Simulation summary

## anti-Ruddlesden-Popper Ba4Sb2O [I4/mmm], O vacancy
r2SCAN+rVV10 with HSE06 band edges results
remark: further charges may be stable; The perfect crystal gains by a distortion that a defect or a carrier set off in another calculation, so it is probably unstable at 0 K, and these numbers are for the undistorted form
spectral width of the emission at T = 300 K (e⁻ capture, initial q = +2): 0.32 eV

## Na2MgSi5O12 [P2/c], Mg on Si's site, site 2f at 0.5 0.85 0.25
r2SCAN with HSE06 band edges results
remark: further charges may be stable
spectral width of the emission at T = 300 K (e⁻ capture, initial q = -1): 0.91 eV

## V2O5 [#62], sulfur substituting for oxygen (S_{O}), site 4c at 0.29 0.25 0.88
r2SCAN+rVV10 with HSE06 band edges results
remark: further charges may be stable
spectral width of the emission at T = 300 K (e⁻ capture, initial q = +1): 0.62 eV

## wurtzite ZnO, phosphorus substituting for oxygen (P_{O})
r2SCAN with HSE06 band edges results
emission FWHM at 300 K for hole capture in charge state -1: 0.41 eV

## InAl3As4 [#215], vacant arsenic site (Va_{As})
DD-RSH-CAM results
emission FWHM at 300 K for hole capture in charge state 0: 0.35 eV

## RbNdMo2O8 [#60], vacant rubidium site (Va_{Rb})
r2SCAN with HSE06 band edges results
remark: further charges may be stable
spectral width of the emission at T = 300 K (e⁻ capture, initial q = 0): 0.75 eV

## Ba2ZnSi2O7 [#15], aluminum substituting for silicon (Al_{Si})
r2SCAN with HSE06 band edges results
remark: further charges may be stable
spectral width of the emission at T = 300 K (e⁻ capture, initial q = 0): 0.66 eV

## IrSiS [#14], vacant iridium site (Va_{Ir})
r2SCAN with HSE06 band edges results
spectral width of the emission at T = 300 K (e⁻ capture, initial q = +1): 0.32 eV

## rhombohedral BaTiO3, copper substituting for titanium (Cu_{Ti})
DD-RSH-CAM results
remark: further charges may be stable
spectral width of the emission at T = 300 K (e⁻ capture, initial q = -1): 0.75 eV

## Cu2MgO4 [#88], interstitial copper (Cu_{i})
r2SCAN with HSE06 band edges results
remark: further charges may be stable
emission FWHM at 300 K for hole capture in charge state +1: 0.27 eV

## beta-Ga2O3, copper at an interstitial site (Cu_{i})
r2SCAN with HSE06 band edges results
spectral width of the emission at T = 300 K (e⁻ capture, initial q = +2): 0.65 eV

## Sr3Ga2O6 [#139], lithium substituting for strontium (Li_{Sr}), site 4e at 0 0 0.18
r2SCAN with HSE06 band edges results
remark: further charges may be stable
spectral width of the emission at T = 300 K (e⁻ capture, initial q = 0): 0.58 eV

## Be2GeSiP4 [#82], vacant silicon site (Va_{Si})
r2SCAN with HSE06 band edges results
spectral width of the emission at T = 300 K (e⁻ capture, initial q = +1): 0.34 eV

## pyrochlore Lu2Sn2O7, nitrogen substituting for oxygen (N_{O}), site 48f at 0.41 0.12 0.12
r2SCAN with HSE06 band edges results
spectral width of the emission at T = 300 K (e⁻ capture, initial q = 0): 0.67 eV

## MgZn3S4 [#121], zinc on the sulfur site (Zn_{S})
r2SCAN with HSE06 band edges results
emission FWHM at 300 K for hole capture in charge state +1: 0.48 eV

## BaLa2PtO5 [#127], nitrogen substituting for oxygen (N_{O}), site 8k at 0.36 0.86 0.25
r2SCAN with HSE06 band edges results
spectral width of the emission at T = 300 K (e⁻ capture, initial q = 0): 0.55 eV